formula, space group, case, method, remark, result, lab value
NaAg2InCl6, R3, "Cd substituting for In, 14.3% Cd", r2SCAN, -, calculated maximum gap around the Fermi energy 2.322 eV; calculated HOMO-LUMO gap 0.000 eV, -
orthorhombic ScGa2AlN4, Amm2, -, GW (G₀W₀@r2SCAN), -, calculated maximum gap around the Fermi energy 3.735 eV; calculated HOMO-LUMO gap 3.735 eV, -
trigonal In2Al4P3Sb3, P3m1, -, r2SCAN0, -, calculated maximum gap around the Fermi energy 1.309 eV; calculated HOMO-LUMO gap 1.309 eV, -
orthorhombic Cs2ZrO3, Cmcm, -, r2SCAN+D3(BJ), -, calculated maximum gap around the Fermi energy 4.448 eV; calculated HOMO-LUMO gap 4.448 eV, -
SnPt2S2Se4, C2/m, "As substituting for Se (next to 3 Pt), 1 in 12", r2SCAN+rVV10, -, calculated maximum gap around the Fermi energy 0.233 eV; calculated HOMO-LUMO gap 0.000 eV, -
YInZnS3, Cmcm, "Cd substituting for Zn, 1 in 6", HSE06, -, calculated maximum gap around the Fermi energy 2.527 eV; calculated HOMO-LUMO gap 2.527 eV, -
monoclinic Ga7AlN6P2, Pm, -, HSE06, -, calculated maximum gap around the Fermi energy 0.481 eV; calculated HOMO-LUMO gap 0.481 eV, -
chalcopyrite CuGaS2, -, -, HSE06, -, calculated maximum gap around the Fermi energy 2.147 eV; calculated HOMO-LUMO gap 2.147 eV, band gap = 2.44 eV (chalcopyrite)
monoclinic Ge5Si, P2/m, -, DD-r2SCANH, -, calculated maximum gap around the Fermi energy 0.792 eV; calculated HOMO-LUMO gap 0.792 eV, -
tetragonal Cs2AuBr7, I4/mmm, "neutral interstitial Au, 30-atom cell", LDA, "doubtful: the cell, or its vacuum, may be too small for this result", calculated maximum gap around the Fermi energy 0.475 eV, -
tetragonal Fr2MnCl4, I4/mmm, "Se at the Cl position (next to 2 Mn), 1 in 16", HSE06, -, calculated maximum gap around the Fermi energy 3.426 eV; calculated HOMO-LUMO gap 0.963 eV; total spin moment per cell 1 μB; largest atomic spin magnetic moment 4.553 μB, -
UCd2O5, C2/c, "neutral U interstitial, 32-atom cell", HSE06, doubtful, calculated maximum gap around the Fermi energy 1.142 eV, -